gaseous BH3(NH3)⁺ (doublet, cation of: amminetrihydridoboron) was studied in ωB97X-D3(BJ), where its distance from the B centre to the nearest ligand H atom equals 1.178 Å, its longest centre–ligand distance r$_{max}$(B–H) equals 1.274 Å, its r(B-N) equals 1.558 Å, its smallest angle between two B–H bonds at the same B atom equals 55 degrees, its largest hydrogen–boron–hydrogen bond angle equals 120 degrees and its smallest ∠(H–B–N) equals 114 degrees.